| Compound | Space group | System | Theory | Remark | Result | lab value |
|---|---|---|---|---|---|---|
| PbCs2Cl2F2 | #139 | - | r2SCAN+rVV10 | - | modulus of rigidity (G) 11 GPa; elastic modulus (E) 30 GPa | - |
| anti-bixbyite Ca3N2 | - | - | HSE06 hybrid DFT | - | calculated bandgap energy 2.05 eV | band gap = 1.55 eV (α, anti-bixbyite) |
| PF3 | P63mc | (10-11) surface | r2SCAN+rVV10 | - | surface energy σ 0.13 J m⁻² | - |
| Sn3PbSe4 | #11 | temperature: 300 | r2SCAN+rVV10 | - | lattice contribution to the c-axis thermal conductivity at 300 K from Boltzmann transport theory at the r2SCAN level 0.97 W m⁻¹ K⁻¹ | - |
| CdZn3(CN2)4 | C222 | - | r2SCAN+rVV10 | - | maximum M_2 (longitudinal acoustic mode) 3.80 10⁻¹⁵ s³/kg; max. Brillouin FOM (n⁷p²/ρv) 228.9 10⁻⁹ m² s/kg; mean refractive index change per unit pressure 5.85 10⁻³ per GPa; max. stress optical coefficient (SOC) 92.5 per TPa | - |
| MgCo2O4 | Fd-3m | (100) surface, no spin | r2SCAN meta-GGA | may be polar | surface energy σ 2.18 J m⁻² | - |
| Ca2Sn | I4/mmm | - | r2SCAN meta-GGA | - | average volume per atom 30.6 Å3/atom | - |
| MnFe2TiO6 | R3 | - | r2SCAN+U with independent particles and r2SCAN+U's gap | - | ion-clamped dielectric constant within the independent-particle approximation (IPA) 6.29; absorption coefficient at 589 nm 9.93 per μm; maximum theoretical power conversion efficiency (PCE) of a solar absorber layer 30 nm thick 9.6 % | - |